DFT results

formula, symmetry, system, method, remark, result, expt.
CuSn2, -, "(001) surface slab, approximately 12 Å thick, with Sb on the outermost Sn sites", HSE06, doubtful, electron work function 4.6 eV, -
wurtzite ZnS, No. 186, "vanadium replacing zinc, on 1 of 24 sublattice sites", revM06, doubtful, calculated width of the largest electronic gap close to EF 3.887 eV, "undoped ZnS (2H, P63mc): band gap = 3.91 eV (2 K, gap at Gamma)"
Sc4LiAg3Se8, No. 82, -, r2SCAN, -, E_form -1.4 eV atom⁻¹, -
CaHI, No. 129, "isolated sheet, 3 ML", PBEsol+D3(BJ), -, ionization potential (IP) 6.3 eV, -
Mg3RhAl3Si2, No. 189, -, PET-MAD-S 1.6 (machine-learned potential), without LO-TO splitting, highest Γ-point phonon frequency 348 cm⁻¹, -
cubic SrFeO3, -, "point defect Mg_Sr, on 1 of 7 sublattice sites", r2SCAN, -, cell parameter a 3.820 angstrom; relative change in volume per atom -0.620 %, -
YPd7, No. 225, "point defect V_Pd^{0} (next to 10 Pd and 2 Y), cell size N_atoms = 32", HSE06, -, DOS within ~0.4 eV of EF 0.675 states/eV per atom, -
VW5N6, No. 187, "point defect C_N (site 1 of 3), on 1 of 24 sublattice sites", LDA+U, -, DOS within ~0.4 eV of EF 0.480 states/eV per atom, -
Pt4In, No. 87, "(100) surface plane, d_slab = 9.4 Å", HSE06, -, electron work function 5.0 eV, -
Nb2Mo2S3Se5, P3m1, -, BEEF-vdW, -, DOS within ~0.4 eV of EF 0.438 states/eV per atom, -
La2Sc2Bi2P, No. 139, "(100) surface plane, d_slab = 12.1 Å", optPBE-vdW, -, electron work function 3.4 eV, -
TiNi2CuAl2, No. 38, -, EAM (force field), -, min. optical phonon freq. at Γ (imag. as negative) -74.01 cm⁻¹, -
Ca4Mg2As2BiSb, No. 8, -, evGW@r2SCAN, -, calculated bandgap 2.0 eV, -
TiPtS4, No. 164, "point defect Ti_Pt^{0}, cell size N_atoms = 36", HSE06+D3(BJ), -, calculated width of the largest electronic gap close to EF 0.678 eV; calculated electronic gap between occupied and empty levels 0.678 eV, -
Pd3Ni3GeSi2, No. 157, "point defect Sb_Si, on 1 of 6 sublattice sites", vdW-DF, -, DOS within ~0.4 eV of EF 0.254 states/eV per atom, -
SnSi3C, No. 44, "(010) surface plane, d_slab = 7.5 Å", r2SCAN, -, surface energy 1.5 J m⁻², -